Simulation summary

crystal	space group	system	method	remark	result	measured
clausthalite (lead monoselenide)	-	(110) facet, thickness t = 8.8 Å	hybrid DFT (HSE06)	-	E<sub>vac</sub> − E<sub>CBM</sub> 3.37 eV	PbSe (Fm-3m): electron affinity 4.2 eV
tetragonal ordered Sc<sub>0.75</sub>In<sub>0.25</sub>N	P4/mmm, tetragonal	-	DFT (PBE)	-	a-axis lattice constant 3.220 Å; c lattice constant 9.176 Å; crystallographic density D<sub>x</sub> 5.334 g/cm³; mean nearest-neighbor separation 2.242 Å; closest atom–atom distance 2.210 Å	-
(100) monoclinic Mg<sub>2</sub>Ge<sub>3</sub>O<sub>8</sub> surface	C2/m, monoclinic	thickness t = 4.9 Å	MACE-MPA-0+D3(BJ) (machine-learned potential)	-	surface formation energy 1.26 J m-2	-
(10-10) hexagonal tungsten mononitride surface	P6<sub>3</sub>mc, hexagonal	thickness t = 10.1 Å	optB86b-vdW	doubtful: it includes the strain energy of another functional's geometry	surface formation energy 1.54 J m-2	-
(110) cubic nickel disilicide surface	Fm-3m, cubic	thickness t = 7.7 Å	DFT (r2SCAN)	doubtful: it includes the strain energy of another functional's geometry	surface formation energy 1.27 J m-2	-
monoclinic W<sub>2</sub>MoSi<sub>6</sub>	C2/m, monoclinic	neutral vacancy on the Si sublattice (next to 3 Mo, 5 Si and 2 W), relative to the pure elements, supercell of 27 atoms	SevenNet-l3i5 (machine-learned potential)	-	defect formation energy 1.22 eV	-
tetragonal tin(II) oxide	-	ultrathin sheet, 1-layer	DFT (r2SCAN)	-	IP 5.72 eV	SnO (P4/nmm): ionisation energy 4.65 eV (film, p-type, measured in air, photoelectron spectroscopy in air)
hexagonal indium(II) sulfide	P6<sub>3</sub>/mmc, hexagonal	Cd incorporated on the In sublattice, on 1 of 16 sublattice sites	PBE+D3(BJ)	-	substitutional energy 0.92 eV	-
(100) orthorhombic ordered Hf<sub>0.5</sub>Zr<sub>0.5</sub>O<sub>2</sub> surface	Pmmn, orthorhombic	thickness t = 3.6 Å	DFT (PBEsol)	-	computed band-gap energy 3.62 eV	-
hexagonal HfSiC<sub>2</sub>	P6<sub>3</sub>mc, hexagonal	neutral Si antisite on the C site (next to 1 Hf and 3 Si), biaxially strained by +0.8% in the (0001) plane (ordered-cell indices), supercell of 32 atoms	DFT (PBEsol)	-	average outward relaxation of the first-neighbor shell around the defect 0.291 Å; max. displacement of host atoms 0.719 Å	-
C54 TiSi2	Fddd	(001) surface, 8.6 Å film	DFT (PBEsol)	doubtful: it includes the strain energy of another functional's geometry	surface formation energy 2.25 J m-2	-
tetragonal ordered PbZr<sub>0.5</sub>Ti<sub>0.5</sub>O<sub>3</sub>	I4mm, tetragonal	vanadium incorporated on the Zr sublattice, on 1 of 4 sublattice sites	DFT (PBEsol)	-	a-axis lattice constant 5.617 Å; c lattice constant 8.327 Å; average bond length at the dopant site (6 nearest neighbors) 2.002 Å; volume change per atom -1.462 %	-